Computed values

DFT (r2SCAN) gives MnPtO4 (Fdd2) a density of 8.73 g/cm³, an energy above competing phases of 15 meV/atom and a cohesive energy of 4.68 eV/atom.
DFT (r2SCAN) gives BaCu2O4 (Fmmm) a density of 4.98 g/cm³ and a cohesive energy of 4.47 eV/atom.
r2SCAN+rVV10 gives boron subarsenide (B6As) a density of 3.61 g/cm³, an energy above competing phases of -177 meV/atom and a cohesive energy of 6.05 eV/atom. Measurements on B6As (R-3m) find a density of 3.59 g/cm³ (boron carbide type, rhombohedral, 300 K, pycnometric).
DFT (r2SCAN) gives rosiaite-type calcium metaantimonate a density of 5.24 g/cm³, an energy above competing phases of -78 meV/atom and a cohesive energy of 4.76 eV/atom.
r2SCAN+D4 gives Lu(OH)3 (R3c) a density of 5.32 g/cm³ and an energy above competing phases of 50 meV/atom.
DFT-PBE gives Zr3Pd2Si3 (Cmcm) a density of 6.96 g/cm³, a cohesive energy of 5.93 eV/atom and a states at Fermi level of 0.39 per eV per atom.
DFT (r2SCAN) gives HgMo6Se2S6 (R-3) a density of 6.46 g/cm³, an energy above competing phases of 63 meV/atom, a cohesive energy of 4.48 eV/atom and a states at Fermi level of 0.59 per eV per atom.
DFT (r2SCAN) predicts that BaSrGaTaO6 (F-43m) has a density of 7.47 g/cm³ and a cohesive energy of 6.19 eV/atom.
DFT (r2SCAN) gives Hf3Nb2Ir3 (P6_3/mcm) a density of 14.92 g/cm³, an energy above competing phases of 13 meV/atom, a cohesive energy of 7.46 eV/atom and a states at Fermi level of 0.84 per eV per atom.
DFT-PBE gives AlTaO4 (P2/c) a density of 6.43 g/cm³, an energy above competing phases of 36 meV/atom and a cohesive energy of 6.90 eV/atom. As measured, AlTaO4 (alumotantite, Pbcn) has a density of 7.47 g/cm³.
r2SCAN+U predicts that Cr4B6O15 (P21) has a density of 3.21 g/cm³ and an energy above competing phases of 36 meV/atom.
DFT (r2SCAN) predicts that La2NiSn4 (Amm2) has a density of 7.30 g/cm³, an energy above competing phases of -2 meV/atom, a cohesive energy of 4.37 eV/atom and a states at Fermi level of 0.43 per eV per atom.
PBE+U predicts that MnVO3 (Cc) has a density of 4.75 g/cm³.
r2SCAN+rVV10 gives K2TlAc3Se6 (C2/m) a density of 5.87 g/cm³, an energy above competing phases of 11 meV/atom and a cohesive energy of 4.60 eV/atom.
r2SCAN+rVV10 predicts that Fe2VO5 (C2/m) has a density of 3.92 g/cm³, an energy above competing phases of 82 meV/atom, a cohesive energy of 5.64 eV/atom and a states at Fermi level of 0.61 per eV per atom.
r2SCAN+rVV10 predicts that LaAsTe (Pnma) has a density of 6.58 g/cm³, an energy above competing phases of 39 meV/atom, a cohesive energy of 4.75 eV/atom and a states at Fermi level of 0.16 per eV per atom.
DFT (r2SCAN) gives MnCuAs (copper manganese arsenide) (Pnma) a density of 7.06 g/cm³, an energy above competing phases of 49 meV/atom and a cohesive energy of 3.58 eV/atom.
DFT (r2SCAN) gives W3Pt (P6_3/mmc) a density of 19.71 g/cm³, a cohesive energy of 7.31 eV/atom and a states at Fermi level of 1.15 per eV per atom.
r2SCAN+rVV10 predicts that LaI3 (lanthanum iodide) (P6_3/m) has a density of 5.45 g/cm³, an energy above competing phases of 17 meV/atom and a cohesive energy of 3.87 eV/atom. Measurements on LaI3 (Cmcm) find a density of 5.63 g/cm³ and a cohesive energy of 3.67 eV per atom (heats of formation).
r2SCAN+rVV10 predicts that nadorite (PbSbO2Cl) has a density of 7.10 g/cm³, an energy above competing phases of -70 meV/atom and a cohesive energy of 4.09 eV/atom. Measurements on it find a density of 7.02 g/cm³ (nadorite, single crystal, measured specific gravity).
r2SCAN+rVV10 predicts that Eu2CuAlSn2 (P3m1) has a density of 7.17 g/cm³, an energy above competing phases of 83 meV/atom, a cohesive energy of 3.83 eV/atom and a states at Fermi level of 0.26 per eV per atom.
r2SCAN+rVV10 predicts that K5Cu2Cl8 (Immm) has a density of 2.26 g/cm³ and a cohesive energy of 3.27 eV/atom.
DFT (r2SCAN) gives TiVF6 (Fm-3m) a density of 3.00 g/cm³, an energy above competing phases of -43 meV/atom and a cohesive energy of 5.34 eV/atom.
DFT (r2SCAN) gives KCaCl3 (R3c) a density of 2.08 g/cm³, an energy above competing phases of 14 meV/atom and a cohesive energy of 3.92 eV/atom. In experiments on KCaCl3 (chlorocalcite, Pnma), the density is 2.155 g/cm³ (calculated from unit cell, X-ray).